Calculated properties

Ba₂CdSnO₅ (Ima2)
functional: HSE
calculated energy gap: 2.27 eV

RbKPbSnBr2Cl4 (P21/m), (001) surface
functional: r2SCAN+rVV10
E_vac − E_VBM: 6.46 eV

In5Te (Cm)
functional: RPBE
O adsorption energy (RPBE): 0.37 eV
E_ads of CO (RPBE): -0.03 eV
RPBE-calculated ΔE_ads(O) − ΔE_ads(CO): 0.39 eV

Cs₆Li₅AlAs₂Te₂Se₂ (Ibam)
functional: HSE
calculated smallest direct gap: 2.46 eV
calculated E_g^SOC: 2.34 eV

Cu3S2 (R-3m)
functional: GGA-PBEsol
bulk modulus B_0: 32 GPa

K₃GaAs₂(100) (Ibam)
functional: HSE06, as a correction to r2SCAN+rVV10
HSE06 ionization potential: 2.64 eV
HSE06 electron affinity: 1.15 eV

BeZnSi2As4 (I-4), (100) surface, slab: large
functional: the study of adsorption in HSE06 (starting from r2SCAN's structures)
HSE06 adsorption energy of CO: -0.60 eV

Ca4Al6O12(O2) (Fmm2), (100) surface
functional: r²SCAN
remark: perhaps lowered by a distortion
γ_surf: 1.46 J/m²

Mg₇Ge₉O₂₄ (R3)
functional: HSE
calculated energy gap: 3.41 eV

SnV₂Br₆ (P2/m)
functional: r2SCAN+rVV10
maximum atomic magnetic moment μ_max: 2.50 μ_B
saturation magnetization: 0.00 T
energy change from FM to the most stable non-FM ordering: -105.3 meV per magnetic atom

Y₃SbO₆ (Ibca)
functional: HSE
net spin moment: 0.00 μB/atom

Si₁₆S₃₁ (P1)
functional: r2SCAN+rVV10
E_compound − E_competing phases: 45 meV per atom

BaNbTcO₇ (R3̄)
functional: r²SCAN
ρ: 4.73 g/cm^3
E_compound − E_competing phases: 31 meV per atom
E_coh: 5.92 eV per atom

SrO₂ (I4/mmm)
functional: r2SCAN+rVV10
G-modulus: 52 GPa
Young's modulus: 131 GPa

half-Heusler TiCoSn(100)
functional: r²SCAN
work function: 3.71 eV

GeSi₇ (I2₁3)
functional: HSE
calculated energy gap: 1.10 eV

Zn2RhV3O8 (R-3m)
functional: r²SCAN
maximum atomic magnetic moment μ_max: 1.50 μ_B
saturation magnetization: 0.00 T
energy change from FM to the most stable non-FM ordering: -4.2 meV per magnetic atom

GeSi₇C₈(101̄2) (P6₃mc)
functional: r²SCAN
remark: may be polar
γ_surf: 3.26 J/m²

Ni₁₅InAlSi₇O₃₂ (Cm)
functional: r2SCAN+U
bulk modulus B_0: 216 GPa

LiMg₂Al₂PTe₄ (P2₁)
functional: r²SCAN
r2SCAN high-frequency relative permittivity: 5.79

Cu₃TiTe₄(311) (P4̄3m)
functional: r2SCAN+rVV10
γ_surf: 0.66 J/m²

K₂BaCuGaSi₃ (Pmn2₁)
functional: r2SCANh
net spin moment: 0.00 μB/atom

NaAu₄In₂ (I4/mmm)
functional: r²SCAN
average volume per atom: 20.4 A^3/atom

Ni2Pt9CuZn3Al (Pmmm)
functional: r²SCAN
maximum atomic magnetic moment μ_max: 1.05 μ_B
saturation magnetization: 0.00 T
absolute value of the spin polarization at E_F: 0.00 %
energy change from FM to the most stable non-FM ordering: -10 meV per magnetic atom